{"compound": "ordered HgMo0.5W0.5O4", "space_group": "C2", "method": "r2SCAN+D3(BJ)", "calculated bandgap energy [eV]": 2.53}
{"compound": "Ba4CaTe5", "space_group": "I4/mmm", "method": "PBEsol", "calculated bandgap energy [eV]": 1.37}
{"compound": "thortveitite-type In2O7Si2", "system": "+2% uniaxial strain along [001]", "method": "r2SCAN+D3(BJ)", "calculated bandgap energy [eV]": 3.67}
{"compound": "BiInO3", "space_group": "Pna2_1", "system": "+2.4% biaxial strain in the (001) plane, other dimensions held", "method": "DD-r2SCANH", "calculated bandgap energy [eV]": 4.69}
{"compound": "F6Li2Ti", "space_group": "P-31m", "method": "GW (G₀W₀@HSE06)", "calculated bandgap energy [eV]": 9.55}
{"compound": "O3TiZn", "space_group": "Cmc2_1", "system": "+3% uniaxial strain along [010], other dimensions held", "method": "PBEsol+U", "calculated bandgap energy [eV]": 2.67, "lab value": "unstrained O3TiZn (R-3): band gap 3.06 eV"}
{"compound": "Cu3Mg5", "space_group": "Cmmm", "system": "on the lattice of Mg5Au3", "method": "TM", "calculated bandgap energy [eV]": 0.00}
{"compound": "Cu3Si", "space_group": "Pmmm", "method": "HSE06", "calculated bandgap energy [eV]": 0.00}
{"compound": "ordered PbSe0.25Te0.75", "space_group": "P4/mmm", "system": "-3% biaxial strain in the (110) plane", "method": "mTASK", "calculated bandgap energy [eV]": 1.07}
{"compound": "ordered Al0.5Ga0.5P0.5As0.25Sb0.25", "space_group": "Pmm2", "method": "WC", "calculated bandgap energy [eV]": 0.46}
{"compound": "Ni2Te", "space_group": "Cmcm", "system": "+1.5% biaxial strain in the (010) plane", "method": "HSE12", "calculated bandgap energy [eV]": 0.00}
{"compound": "MoZr2", "space_group": "C2/m", "method": "HSE06", "calculated bandgap energy [eV]": 0.00}
{"compound": "As2HfMg", "space_group": "C2/m", "method": "HSE06", "calculated bandgap energy [eV]": 0.00}
{"compound": "half-Heusler AsCoTi", "space_group": "F-43m", "system": "at 12 GPa", "method": "SCAN", "calculated bandgap energy [eV]": 1.62}
{"compound": "AgBiS4Sn", "space_group": "Imma", "method": "HISS+SOC", "calculated bandgap energy [eV]": 1.05}
{"compound": "Al2BeSe4", "space_group": "I-4", "method": "PBEsol", "calculated bandgap energy [eV]": 2.26}